## monoclinic HfO2 in P21/c, Bi on Hf's site, net spin 1 μB at charge 0 and 0 μB at charge -1
HSE06 results
remark: one charge is never the lowest (negative U); the host also self-traps holes; such values missed their lab check
emission FWHM at 0 K for hole capture in charge state -1: 0.52 eV

## diamond cubic Si in Fd-3m, Al on Si's site next to a vacancy of Si, net spin 0 μB at charge +1 and 1 μB at charge 0
HSE06 results
remark: such values missed their lab check
emission FWHM at 0 K for electron capture in charge state +1: 0.09 eV
emission FWHM at 0 K for hole capture in charge state 0: 0.06 eV

## beta-silicon nitride, Os-for-Si substitution (Os_Si), total magnetic moment 1 μB for q = -3 and 2 μB for q = -4
DD-r2SCAN results
remark: one charge is never the lowest (negative U); the spin is unsure; an unsure charge correction; such values missed their lab check
emission FWHM at 0 K for hole capture in charge state -4: 0.53 eV

## 4H-silicon carbide, Au-for-Si substitution (Au_Si), at a hexagonal (h) Si lattice site, total spin moment 2 μB in the +1 charge state and 3 μB in the 0 charge state
DD-r2SCAN results
remark: such values missed their lab check
emission FWHM at 0 K for electron capture in charge state +1: 0.33 eV

## wurtzite GaN in P63mc, Sc on Ga's site next to a vacancy of Ga, net spin 2 μB at charge -1 and 1 μB at charge -2
DD-r2SCAN results
remark: such values missed their lab check
emission FWHM at 0 K for electron capture in charge state -1: 0.41 eV
emission FWHM at 0 K for hole capture in charge state -2: 0.39 eV